Simulation summary

formula & case & theory & remark & initial-state O 1s core-level binding energy shift relative to the O average in the defect-free film [eV] & O 1s binding energy shift without final-state effects, relative to the same atom in the absence of the defect [eV] \\
\hline
amorphous InGaZnO4 of low density (5.24 g/cm³) & O atom (bonded to 2 In and 2 Zn; to 1 In and 2 Zn without the defect; 3.11 Å from the defect) at an O vacancy (charge 0; the missing O was bonded to 3 In and 1 Zn; nearest metals In at 1.5 Å, In at 2.0 Å, Zn at 2.8 Å, In at 2.8 Å and In at 3.3 Å) & r2SCAN & not checked against measurements; a learned potential made the glass; with the core hole its sign may differ & -0.66 & -0.16 \\